We ran OFR2 on MgYScAl (F-43m) (remark: doubtful: it includes the strain energy of another functional's geometry) and found that its E_f is -0.3 eV per atom.
We ran DFT-PBEsol on tetragonal Mg2YSc3Pd6 (I4mm, tetragonal) and found that its average DOS within approximately ±0.4 eV of the Fermi level is 0.529 states/eV per atom, its G_VRH is 35.83 GPa, its Young's modulus (Voigt–Reuss–Hill average) is 97.00 GPa, its highest phonon frequency at q = 0 for the cell used in the calculation is 286.1 cm⁻¹, its formation energy referenced to the P4/mmm phases of MgSc2Pd3 and MgY2Pd3 is 10.85 meV atom⁻¹ and its Poisson's ratio (Hill) is 0.353.
When a neutral Si-on-Ni antisite in SrNi2Si2 (I4/mmm) (25-atom cell) is calculated with DFT-PBEsol, the average DOS within approximately ±0.4 eV of the Fermi level is 0.566 states/eV per atom.
When monoclinic Y2Sc5N7 (C2/m, monoclinic) is calculated with DFT-PBEsol, the compression modulus is 195 GPa.
We ran DFT-HSE06 on tetragonal ScInBiO2 (I4mm, tetragonal) and found that its V/N is 18 Å3/atom.
When the (11-20) surface of Ti4CrAlC2 (P-6m2) (6.0 Å film) is calculated with DFT-PBEsol (remark: doubtful), the net spin moment is 0.1 μB per atom.
When laurionite-type HPbOI is calculated with vdW-DF-C09 (remark: doubtful: it includes the strain energy of another functional's geometry), the E_f is -1.2 eV per atom.
When tetragonal Nb2Ni(101) (I4/mcm, tetragonal) (11.4 Å film) is calculated with DFT (LDA) (remark: doubtful: it includes the strain energy of another functional's geometry), the E_surf is 2.8 J/m².
We ran rVV10 on a neutral Mo vacancy (site 2 of 3) in trigonal NbMo3SSe7 (P3m1, trigonal) (36-atom cell, from the pure elements) and found that its defect formation enthalpy ΔHf is 4.8 eV.
We ran PET-OMat-S (machine-learned potential) on a neutral Ti vacancy (site 3 of 3) in hexagonal MgTi5 (P-6m2, hexagonal) (24-atom cell, Ti-rich) and found that its defect formation enthalpy ΔHf is 1.7 eV.
We ran DFT-PBEsol on a thin (100)-oriented layer of CaVO3 (about 8 Å thick) and found that its average DOS within approximately ±0.2 eV of the Fermi level is 0.290 states/eV per atom, its spin polarisation near the Fermi level is 44.50 % and its maximum atom-resolved spin moment is 0.869 μB.
We ran DFT-r2SCAN on a neutral Au vacancy (next to 1 Au, 5 Hf and 4 Rh) in tetragonal Hf2RhAu3 (P4mm, tetragonal) (24-atom cell) and found that its average DOS within approximately ±0.4 eV of the Fermi level is 0.417 states/eV per atom.
When monoclinic HgGa4Sb4Te (Cm, monoclinic) is calculated with DFT-r2SCAN, the cell parameter a is 7.571 Å, the b-axis lattice constant is 4.395 Å, the unit cell dimension c is 18.22 Å, the density is 6.051 g/cc, the average distance from each atom to its closest neighbor is 2.659 Å and the Ga–neighbour distance averaged over the 4 closest atoms is 2.666 Å.
When Zn2TiO4 (P4322) is measured, the formation enthalpy is -1649.8 kJ/mol (tetragonal, 298 K). When tetragonal Zn2TiO4 is calculated with DFT-HSE06, the E_f is -2.3 eV per atom.
We ran r2SCAN+SOC on Ca substituting for Mg in Mg2YPt9 (P4/mmm) (1 in 4) and found that its average DOS within approximately ±0.4 eV of the Fermi level is 0.741 states/eV per atom.
When a neutral Pd vacancy (site 4 of 4) in Zr2Pd9Cu (P4/mmm) (24-atom cell, from the pure elements) is calculated with DFT-r2SCAN, the defect formation enthalpy ΔHf is 1.7 eV.
We ran DFT-PBEsol on antifluorite Mg2Ge(111) (Fm-3m, cubic) (7.4 Å film) and found that its E_surf is 0.7 J/m².
We ran DFT-HSE06 on the (100) surface of B19 TiAu (Pmma) (13.8 Å film) and found that its work function φ is 4.3 eV.
We ran vdW-DF-cx on C substituting for O in NaPt3O4 (Pm-3n) (1 in 16) and found that its average DOS within approximately ±0.4 eV of the Fermi level is 0.250 states/eV per atom.
When orthorhombic Ca3PClIBr (Pmmm, orthorhombic) is calculated with PET-OMAD-S (machine-learned potential), the V/N is 29 Å3/atom.
We ran vdW-DF-cx on rhombohedral PdNi2Si4(10-11) (R-3m, rhombohedral) (12.6 Å film) (remark: doubtful: it includes the strain energy of another functional's geometry) and found that its E_surf is 1.8 J/m².
When tetragonal Ir2CoZn (I-4m2, tetragonal) is calculated with DFT-r2SCAN, the average DOS within approximately ±0.2 eV of the Fermi level is 0.806 states/eV per atom and the average band velocity magnitude at EF is 3.233 10⁵ m/s.
We ran r2SCAN+SOC on monoclinic Ag2Zn3Ga2(100) (C2/m, monoclinic) (13.0 Å film) and found that its work function φ is 4.3 eV.
We ran DFT-PBEsol on monoclinic Sc6GeTe5 (C2/m, monoclinic) and found that its shear sound speed (polycrystalline) is 2.556 km/s and its elastic-constant Debye temperature TD is 294.3 K.